DFT results

Pd9Au2Ag (P4/mmm), neutral Au vacancy, 24-atom cell by r2SCAN+D3(BJ)-ATM -> density of states within about 0.4 eV of the Fermi level 1.090 states/eV per atom
LiNbO3-type ZnGeO3 (R3c), Cu substituting for Zn, 1 in 8 by r2SCAN -> lattice constant a 5.024 Å, lattice constant c 13.08 Å, mean distance from the doped site to its 3 nearest neighbours 2.011 Å, change in volume per atom 0.024 %
monoclinic GaIn6As2Sb5 (Cm), V_{Sb}^0 center (site 5 of 5), vs. pure elements, 42 atoms/cell by PET-OMAD-S+D3(BJ) (machine-learned potential) -> defect formation energy 1.74 eV
La2NiCuO6 (R-3), (11-20) surface, 10.9 Å film by LDA (remark: doubtful: it includes the strain energy of another functional's geometry) -> surface energy 1.36 J/m2
cubic Mn3Si (Fm-3m), Sn_{Mn} center (next to 8 Mn), 1-in-24 replacement by PBEsol+DMFT -> largest lasting moment of a d shell in the paramagnet 2.322 μB, largest instantaneous moment of a d shell 2.765 μB
In5P4As (R-3m), (11-20) surface, 3.9 Å film by HISS (remark: doubtful) -> calculated smallest direct gap 0.491 eV
monoclinic Cu3Pt2 (C2/m), Co_{Pt} center, 1-in-12 replacement by r2SCAN -> substitution energy 0.51 eV
tetragonal Al4CoY2Ge2 (I4/mmm), (101) slab, 8.0 Å thick by PBEsol -> work function 3.93 eV
rhombohedral Au6SrSi (R-3m), (10-10) slab, 3.9 Å thick by r2SCAN -> work function 4.15 eV
tetragonal GaPdRhBa2 (P4/nmm), (100) slab, 8.9 Å thick by r2SCAN -> surface energy 0.72 J/m2
tetragonal In2Ni8P (P4/mmm), O_{P} center, 1-in-4 replacement by r2SCAN -> density of states within about 0.4 eV of the Fermi level 0.843 states/eV per atom
monoclinic Cd3MgTe4 (Cm), Ga_{Cd} center (site 2 of 3), 1-in-12 replacement by r2SCAN -> lattice constant a 17.07 Å, lattice constant b 4.625 Å, lattice constant c 7.997 Å, mean distance from the doped site to its 4 nearest neighbours 2.811 Å, change in volume per atom -0.093 %
orthorhombic GaSBr (Pmn2_1), two-dimensional crystal, 2 layers thick by r2SCAN+D3(BJ) -> cleavage energy 0.23 J/m2
orthorhombic Ta2Zr2Mg5 (Immm) by PBEsol -> longitudinal speed of sound in a polycrystal 4.546 km/s, transverse speed of sound in a polycrystal 2.641 km/s, elastic Debye temperature 316.9 K
FeMoCo16 (C2/m) by PBEsol -> volume 10.6 Å³/atom
monoclinic Sn2Ge3SSe4 (Cm), Tl_{Sn} center (next to 6 Se), 1-in-6 replacement by HSE06 -> calculated gap between filled and empty levels 0.000 eV
tetragonal Ga4Rh5Fe (P4/mmm), (110) slab, 6.3 Å thick by r2SCAN+rVV10 -> net moment 0.44 μB/atom
tetragonal FeYGe (I4/mmm) by PBEsol (remark: without LO-TO splitting) -> top optical phonon 290 cm-1
tetragonal Pd6VSb (P4/mmm), C_{i}^0 center, 32 atoms/cell by HSE06 -> density of states within about 0.4 eV of the Fermi level 0.356 states/eV per atom, spin polarisation near the Fermi level 22.26 %, net spin moment of the cell 7.631 μB, largest spin moment on one atom 2.019 μB
Mo3S2Se4, As substituting for S (site 2 of 2) in a sheet, 16.7% As by r2SCAN -> net spin moment of the cell 1 μB, largest spin moment on one atom 0.154 μB
CsLi2YBr6 (P1), neutral Br vacancy (site 4 of 6), 30-atom cell by HSE06 -> mean outward shift of the defect site's first shell of neighbours 0.597 Å, largest shift of a host atom 1.177 Å
tetragonal Ag2BeI4 (I-42m), Br_{I} center, x_Br = 12.5% by r2SCAN -> calculated widest gap near the Fermi level 2.885 eV, calculated gap between filled and empty levels 2.885 eV
tetragonal PbZnCdGeAs4 (I-4) by SG4 -> energy of formation 0.04 eV/atom
orthorhombic BiSc3Te2 (Immm), (001) slab, 18.6 Å thick by optB86b-vdW -> density of states within about 0.2 eV of the Fermi level 0.821 states/eV per atom
Rb2AuCl (R-3m), (10-10) surface, 5.4 Å film by mBEEF -> ionization energy 4.74 eV
TiCr2 (Fd-3m), Rh substituting for Ti, 1 in 8 by PBEsol -> substitution energy 0.58 eV
trigonal In2Te (P-3m1) by LDA -> volume 28.0 Å³/atom
1T-TiTe2 (P-3m1) by LDA (VWN) -> density of states within about 0.4 eV of the Fermi level 0.566 states/eV per atom
monoclinic SnVSe4 (P2/m) by r2SCAN+D3(BJ) (remark: doubtful: the cell and its end members may not have kept one structure) -> energy of mixing from SnSe2 and VSe2 in the P-3m1 structure 75.19 meV/atom
monoclinic NbTiZrN3 (C2/c) by r2SCAN -> shortest distance between two atoms 2.146 Å
SnSi4C (Imm2), (100) surface, 5.4 Å film by LDA -> calculated band gap 0.00 eV
tetragonal Cu4PdPt4 (I4/mmm), (100) slab, 8.0 Å thick by PBEsol -> calculated band gap 0.00 eV